Simulation summary

* oxygen vacancy near the Si4O5N2/Si(001) interface, 0.3 Å into the amorphous Si4O5N2 from interface 1, total charge 0, reaction: Si-Si + H2O → Si-OH + H-Si: DFT-r2SCAN (remark: one path at one site in one model; an end point may not be fully relaxed; more than one step, with one saddle converged; the path dips below its start; the path dips below its end; only H's modes are counted; not checked against measurements) ZPE(TS) − ZPE(initial state), H isotope -0.177 eV, ZPE correction to the forward barrier (D) -0.125 eV, ΔZPE of the reverse barrier with hydrogen -0.115 eV, zero-point vibrational energy correction to the reverse activation barrier, deuterium isotope -0.082 eV, zero-point energy correction to the reaction energy, with hydrogen -0.061 eV, ZPE correction to the reaction energy (D) -0.043 eV
* reaction Ir(EtCp)(cod)* → Ir(cyclo[CCH2CH2CHCHCH2CH2CH])(EtCp)* + H* on Ir(111) precovered with 1.2 (EtCp) per nm², 1.61 nm² cell, cod: 1,5-cyclooctadiene: harmonic transition-state theory on rev-vdW-DF2 (remark: this method missed its lab check on clean surfaces' barriers; any barrier to entering the layer is left out; may be too fast, as any rise to the separated fragments isn't counted) log10(reaction probability per collision from the gas) at 300 °C, site blocking by the layer ignored 0.0